{"formula": "Ti2AlC", "sg": "P63/mmc", "case": "MAX-phase structure, in tension along [2-1-10], other stresses relaxed", "xc": "r²SCAN", "stored elastic energy at 15% elongation [meV/atom]": 217.7, "stored elastic energy at 17.5% elongation [meV/atom]": 281.2, "stored elastic energy at 20% elongation [meV/atom]": 347.8, "stored elastic energy at 21.2% elongation [meV/atom]": 381.1, "stored elastic energy at 22.5% elongation [meV/atom]": 412.0}
{"formula": "gas-phase protolysis MoH2Cp2 + CH3CH(CH3)OH → MoH(CH3CH(CH3)O)Cp2 + H2", "xc": "r²SCAN-D4//ωB97X-D3(BJ)", "remark": "the same calculation in ωB97M-V missed its lab check on transition metals' reaction enthalpies", "ΔH_rxn at 298 K [kJ/mol]": 14.6}
{"formula": "rock-salt MgO", "case": "Li–N defect pair (Li_Mg–N_O), charge -1, spin 1/2, about C4v symmetry, nucleus: Li with 5 O at 2.04 to 2.17 Å and 1 N at 2.23 Å, part of the defect, 2.23 Å from the atom with the most spin", "xc": "DD-PBE0 on HSE06 geometries", "isotropic hyperfine constant a(⁷Li) [MHz]": 9.64, "anisotropic ⁷Li hyperfine constant b (A∥ = a + 2b) [MHz]": 3.72, "C_Q(⁷Li) [MHz]": -0.02, "integrated spin magnetization in the atom's Voronoi volume [electrons]": 0.037}
{"formula": "the gas-phase oxidative addition Mo(CH2CHCHCH2)2 + CH3CH2I → Mo(CH2CHCHCH2)2(C2H5)I", "xc": "r²SCAN-D4//ωB97X-D3(BJ)", "remark": "the same calculation in ωB97M-V missed its lab check on activation energies; backside and radical paths weren't searched", "activation enthalpy ΔH‡ at 298 K for the singlet pathway from isolated reactants [kJ/mol]": 18.2}
{"formula": "aqueous-phase reaction of F⁻ with SiH(SiH3)2-SiH3 (Si cluster model) that breaks the Si-Si bond", "case": "2 additional explicit water molecules, 1 M etchant, associative mechanism", "xc": "DLPNO-CCSD(T)/CBS//B3LYP-D4 plus ωB97M-V/SMD solvation", "remark": "this method missed its lab check", "Gibbs free energy barrier at 25 °C (largest rise from the reactants or any preceding minimum) [kJ/mol]": 107.7, "log10(k_Eyring/s⁻¹) per bond at 25 °C with 1 mol/L etchant": -6.1}
{"formula": "reaction Si(CH3)3-NHSiH3 + HF + HCl (aq, Si-N cleavage, SiCN cluster model)", "case": "3 additional explicit water molecules, 1 M preassociated etchant, direct pathway without adduct formation", "xc": "B3LYP-D4/C-PCM", "remark": "this method missed its lab check; ωB97M-V's Si-N barriers are far below those from measured etch rates", "Gibbs free energy rise ΔG (25 °C, between the two barrier-defining points of ωB97M-V) [kJ/mol]": 52.8}
{"formula": "O diffusion along the coincidence interface of W(110) with N-terminated TiN(111)", "case": "lattices matched 14:13 by surface cells, in-plane rotation 0.8°, TiN lattice strained to fit by 0.8% and -2.2%", "xc": "RPBE", "remark": "the same calculation in r2SCAN missed its lab check; an idealized interface", "activation enthalpy of diffusion in the [-111] direction, including any defect formation enthalpy [eV]": 1.83, "activation enthalpy of diffusion in the [1-12] direction, including any defect formation enthalpy [eV]": 1.83, "minimum activation energy over directions, referenced to bulk diffusion [eV]": 1.62, "Q_gb,min − Q_bulk + E_seg [eV]": -0.92}
{"formula": "single Zn adatom at a close-packed step on vicinal Ta(110)", "xc": "r²SCAN+rVV10", "remark": "the program warned about an electronic state; the slab's magnetism may be an artefact", "ΔE(terrace → step foot) [eV]": -0.500}